First-principles data

Experimentally, Ni7Gd2 (phase not stated) has a saturation moment per atom of 1.406 μB. At the DFT-r2SCAN level, Ni7Gd2 [R-3m, no. 166] shows a magnetic moment of 1.4 μB/atom.
According to TASK, Mg4RbAs2P [P4/mmm, no. 123] has a computed band gap of 2.2 eV.
At the DFT-r2SCAN level, Nd3Ni2Ge2 [Pbcm] shows a density of 7.84 g/cm³, an energy above competing phases of 59 meV/atom and a states at Fermi level of 0.61 per eV per atom.
According to DFT-r2SCAN, Ti(SeO3)2 [P21/c] has a density of 3.46 g/cm³, an energy above competing phases of -54 meV/atom and a cohesive energy of 4.61 eV/atom.
According to r2SCAN, from the Fermi surface, Cu2Pd6Mg [P42/mnm, no. 136] has a mean plasma frequency of 4.48 eV.
According to DFT-r2SCAN, PdMn3S6 [C2/m, no. 12] (remark: the magnetic order is undecided) has a largest atomic moment of 4.26 μB, a magnetisation of 0.00 T and a lead of parallel spins over the best other order of -76 meV per magnetic atom.
At the an optimally tuned hybrid (PBE-based) level, Zn2Sr2As3 [C2/m, no. 12] shows a tuned share of exact exchange at short range of 24.7 % and a spread of the Wannier function that it's tuned on of 3.69 Å².
At the DFT-PBEsol level, Bi3In4As [P-43m, no. 215] (wavelength: 532, thickness: 10) shows a reflectance at 532 nm of 40 %, a plasmonic quality −ε1/ε2 at 532 nm of 0.00, a lightness L* of 70, a redness a* of 2, a yellowness b* of -2 and a chroma C* of 3.
Experimentally, ZrO2 (phase not stated) has a thermal conductivity of 2 W/(m K) (ceramic, stabilised). According to Boltzmann equation in r2SCAN, ZrO2 [P21/m, no. 11] has a share of the lattice thermal conductivity that is tunnelling between modes at 300 K by the Boltzmann equation in r2SCAN of 2.00 %, a ratio of the best direction's lattice thermal conductivity to the worst's at 300 K by the Boltzmann equation in r2SCAN of 1.25, a lattice thermal conductivity in its worst direction at 300 K by the Boltzmann equation in r2SCAN of 11.93 W/(m K), a mean width of the phonons, as a share of their frequency, at 300 K by the Boltzmann equation in r2SCAN of 1.81 % and a mean lattice thermal conductivity in r2SCAN at 300 K of 13.54 W/(m K).
At the LDA against the same mixture relaxed again level, AlB2-type TaB2 (compare: mixture) shows an energy in LDA above the mixture of its competing phases of 29 meV per atom.
According to G0W0 from r2SCAN, ζ-Ti4N3 has a lifetime of electrons at 2 eV by G0W0 of 4.2 fs, an inelastic mean free path of electrons at 2 eV by G0W0 of 1.0 nm, an inelastic mean free path of electrons at 5 eV by G0W0 of 0.3 nm, a lifetime of holes at 2 eV by G0W0 of 2.6 fs and an inelastic mean free path of holes at 2 eV by G0W0 of 0.8 nm.
According to DFT-r2SCAN, the ordered MgSe0.5S0.5(100) surface [P-4m2, no. 115] has a surface energy of 0.6 J/m2.
According to DFT-r2SCAN, Nd2BaO4 [Pnma, no. 62] has a volume of 17 Å³/atom.
At the r2SCAN+rVV10 level, the In2Mg3S6(10-14) surface [R3, no. 146] (remark: perhaps lowered by a distortion) shows a surface energy of 0.8 J/m2.
At the DFT-HSE06 level, HfSr2O4 [P42/ncm, no. 138] shows a computed band gap of 5.4 eV.
At the DFT-r2SCAN level, SrMg2Ag4 [I4/mmm] shows a volume of 21 Å³/atom.